CsNbWO5F2 [Pmm2, No. 25] by r2SCAN+rVV10 → density 5.67 g/cm³, cohesive energy 6.02 eV/atom
MgHgO2 [R-3m, No. 166] by r²SCAN → density 8.00 g/cm³, energy above competing phases -2 meV/atom, cohesive energy 3.65 eV/atom
NaCa3MnMo3O16 [P-4, No. 81] by r2SCAN+rVV10 → density 4.03 g/cm³, energy above competing phases 43 meV/atom, cohesive energy 5.57 eV/atom
GdSc15O24 [R-3, No. 148] by r²SCAN → density 4.17 g/cm³, energy above competing phases 14 meV/atom, cohesive energy 7.15 eV/atom
orthorhombic barium indium oxide by r²SCAN → density 6.33 g/cm³, energy above competing phases 1 meV/atom, cohesive energy 4.88 eV/atom
Y2Co3Ni [R-3m, No. 166] by r²SCAN → density 7.38 g/cm³, energy above competing phases 33 meV/atom, cohesive energy 4.69 eV/atom, states at Fermi level 0.30 per eV per atom
dinickel boride [Cmce, No. 64] by r²SCAN → density 7.92 g/cm³, energy above competing phases 60 meV/atom, cohesive energy 5.39 eV/atom, states at Fermi level 0.26 per eV per atom [experiment: Ni2B (I4/mcm): density 8.03 g/cm³ (X-ray)]
K2MgSiTe4 [I-42m, No. 121] by r²SCAN → density 3.99 g/cm³, energy above competing phases -14 meV/atom, cohesive energy 3.03 eV/atom
Ba16Sr7PtU8O48 [P-1, No. 2] by HSE → density 6.88 g/cm³, energy above competing phases 24 meV/atom
LiIn2GaAs2Te2 [P-4m2, No. 115] by r2SCAN+rVV10 → density 5.17 g/cm³, energy above competing phases 33 meV/atom, cohesive energy 3.18 eV/atom
MnFe4NSe4 [P2/c] by r²SCAN → density 4.56 g/cm³, energy above competing phases 102 meV/atom, cohesive energy 4.04 eV/atom
AcFe3 [P21/m] by r²SCAN → density 8.51 g/cm³, cohesive energy 4.11 eV/atom, states at Fermi level 0.624 per eV per atom
BaZr2TaC2N2 [R-3m, No. 166] by r²SCAN → density 8.32 g/cm³, energy above competing phases 125 meV/atom, cohesive energy 6.88 eV/atom, states at Fermi level 0.21 per eV per atom
LaRu2Ge2 [I4/mmm] by r²SCAN → density 8.58 g/cm³, energy above competing phases -129 meV/atom, cohesive energy 5.59 eV/atom, states at Fermi level 0.38 per eV per atom
Y5Ge4 [R3] by r²SCAN → density 5.36 g/cm³, energy above competing phases 94 meV/atom, cohesive energy 4.92 eV/atom, states at Fermi level 0.35 per eV per atom
Pm4NiO7 [C2/m, No. 12] by r²SCAN → density 7.49 g/cm³, energy above competing phases 37 meV/atom